* hexagonal TiMoN$_2$ (space group P6$_3$/mmc, no. 194), W$_{Mo}$ center, 1 of 8 replaced: AM05 (remark: doubtful: it includes the strain energy of another functional's geometry) substitutional energy 0.09 eV
* In8P3As5 (space group R3m), neutral P-on-In antisite (site 2 of 8), 48-atom cell: hybrid DFT (HSE06) calculated HOMO-LUMO energy gap ΔE$_{HL}$ 0.000 eV
* tetragonal Rh$_6$CoCuGa$_8$ (space group I4/mmm, no. 139): DFT (PBEsol) volume per atom 13.2 Å³ per atom
* triclinic RbCl$_3$ (100) (space group P$\bar{1}$, no. 2), 22.0 Å thin film: HSE12s (remark: doubtful: the run may have ended in a false, metastable or unconverged electronic or spin state) calculated electronic band gap 3.76 eV
* tetragonal Ca$_4$Ir (001) (space group I4$_1$/amd, no. 141), 8.1 Å thin film: DFT (r2SCAN) calculated electronic band gap 0.00 eV
* orthorhombic NaLaHf$_2$O$_6$ (space group Imm2, no. 44), La$_{Hf}^{0}$ center, 30 atoms/cell: DFT (PBEsol) total spin moment per cell 0.999 μ_B, maximum local spin moment 0.191 μ_B
* trigonal VMo$_2$TaS$_8$ (space group P3m1, no. 156), Va$_{S}^{0}$ center (site 6 of 8), 36 atoms/cell: DFT (r2SCAN) (remark: doubtful) spin polarization around the Fermi energy -28.90 %, total spin moment per cell 5.035 μ_B
* monoclinic HfVO$_4$ (space group C2/m, no. 12), P$_{O}$ center (site 1 of 4), 1 of 24 replaced: r²SCAN+D3(BJ) total spin moment per cell 5 μ_B, maximum local spin moment 0.803 μ_B
* trigonal RuCo$_2$Ag (11$\bar{2}$0) (space group P3m1, no. 156), 5.3 Å thin film: DFT (LDA) mean density of states in a window of roughly ±0.2 eV centred on E$_F$ 1.375 states/eV per atom, spin polarization around the Fermi energy -30.85 %, maximum local spin moment 1.852 μ_B
* orthorhombic ordered Hg$_{0.2}$Zn$_{0.8}$S$_{0.8}$Se$_{0.2}$ (space group Imm2, no. 44): DFT (PBEsol) (remark: doubtful) static k value 12.1
* monoclinic In$_6$N$_2$P$_3$Sb (space group Pm, no. 6), Se$_{P}$ center (site 3 of 3), 1 of 6 replaced: DFT (r2SCAN) lattice parameter a 5.597 Å, cell length b 4.049 Å, c lattice constant 12.47 Å, average bond length at the dopant site (4 nearest neighbors) 2.806 Å, relative variation of the volume per atom 1.777 %
* tetragonal Ni$_2$HfGe$_2$ (space group I4/mmm, no. 139), Ge$_{Ni}^{0}$ center, 25-atom simulation cell, with respect to the elemental phases: DFT (r2SCAN) formation energy E$_f$ 2.39 eV